First-principles data

When TiSi<sub>2</sub>TaC<sub>4</sub> (space group P3m1, trigonal) (under uniaxial strain of +1.5% in the [0001] direction) is calculated with PBE, the lattice constant a is 3.219 Å, the lattice parameter c is 10.97 Å, the ρ<sub>calc</sub> is 5.616 g cm⁻³, the mean NN distance is 1.962 Å, the shortest bond length from Ti to its first coordination sphere is 2.018 Å and the distance from Ti to its farthest first-shell neighbor is 2.129 Å. When 1T-NiTe2 (space group P-3m1) (+0.75% biaxial strain in the (10-10) plane) is calculated with r²SCAN+rVV10, the density of states N(E) averaged over approximately E<sub>F</sub> ± 0.2 eV is 0.507 states/eV per atom and the ⟨v<sub>F</sub>⟩ is 6.149 10⁵ m/s. When Fe<sub>3</sub>O<sub>5</sub> (space group Amm2, orthorhombic) (shear strain of +4.5% between the [010] and [100] directions) is calculated with MACE-MPA-0 (machine-learned potential) (remark: doubtful), the energy difference ΔE with respect to the unstrained lattice is 6.004 meV/atom and the shear component of the stress tensor is 3.540 GPa. When Ca3Pb (space group Pm-3m) is calculated with PET-OMat-S (machine-learned potential), the average volume per atom is 33 Å3/atom. When Cu<sub>2</sub>ZrSb<sub>2</sub> (space group P-3m1, trigonal) is calculated with PET-OMAD-S (machine-learned potential), the Voigt–Reuss–Hill shear modulus is 30.29 GPa, the aggregate Young's modulus Y (VRH) is 79.11 GPa, the C<sub>11</sub> is 161.6 GPa, the C<sub>12</sub> is 80.58 GPa, the C<sub>13</sub> is 39.24 GPa and the C<sub>33</sub> is 62.86 GPa. We ran PET-OMAD-S (machine-learned potential) on YRh<sub>3</sub>C (space group Pm-3m, cubic) (ε = +3% along [111], all other strain components zero) (remark: without LO-TO splitting) and found that its highest optical phonon frequency at Γ is 326 cm⁻¹. We ran PBE on TaReS<sub>4</sub> (space group P-6m2, hexagonal) and found that its density of states N(E) averaged over approximately E<sub>F</sub> ± 0.2 eV is 0.711 states/eV per atom. We ran PBEsol on a 2D sheet of CdPbO<sub>2</sub> (biaxially strained in plane by +1%) (remark: doubtful) and found that its electron affinity (EA) is 2.5 eV.